Calculated properties

At the optB88-vdW on rev-vdW-DF2 geometries level, an ordered monolayer of the amine C10H6F17N (R-NH2 → RNH2*, R = 1H,1H,2H,2H-perfluorodecyl) on bare Ti(0001) (3.37 molecules per nm², 1 per cell) (remark: this kind of calculation missed its lab check; r2SCAN+rVV10's magnetism here may be an artefact; such changes were mostly too negative; noisy by about 0.05 eV; without spin, though the layer may be magnetic) shows a change in work function on coating of -1.25 eV.
According to optB88-vdW on rev-vdW-DF2 geometries, an ordered monolayer of the thiol C6H5F9S (R-SH → RS* + ½ H2, R = 1H,1H,2H,2H-perfluorohexyl) on clean NiAl(110) (2-molecule cell, 3.46 molecules/nm²) (remark: this kind of calculation missed its lab check; such changes were mostly too negative; noisy by about 0.05 eV) has a change in work function on coating of 0.10 eV.
At the optB88-vdW on rev-vdW-DF2 geometries level, an ordered monolayer of the amine C10H6F17N (R-NH2 → RNH2*, R = 1H,1H,2H,2H-perfluorodecyl) on clean Cu(110) (1-molecule cell, 2.79 molecules/nm²) (remark: this kind of calculation missed its lab check; such changes were mostly too negative; noisy by about 0.05 eV; a thicker slab binds a little more weakly) shows a change in work function on coating of -1.02 eV.
According to r2SCAN+rVV10 on rev-vdW-DF2 geometries, an ordered monolayer of the thiol C6HF5S (R-SH → RS* + ½ H2, R = pentafluorophenyl) on clean RuAl(110) (2-molecule cell, 3.99 molecules/nm²) (remark: this kind of calculation missed its lab check; r2SCAN+rVV10's magnetism here may be an artefact; such changes were mostly too negative; a packing with broken molecules is lower, so the layer may not last) has a change in work function on coating of 0.26 eV.